As3 B2 Ga2 Sb1 (R3m, rhombohedral) | DFT (LDA) | c44: 54.68 GPa | VRH Poisson's ratio: 0.219 | calculated Vickers hardness (empirical relation): 9.558 GPa | speed of sound (longitudinal, polycrystalline): 5.586 km s⁻¹ | transverse sound velocity v_t of the polycrystalline aggregate: 3.352 km s⁻¹ | elastic-constant Debye temperature T_D: 415.9 K
cubic CsYbCl₃, +2.4% axial strain in the [110] direction | DFT-PBEsol (remark: doubtful) | volume: 29.9 Å³ per atom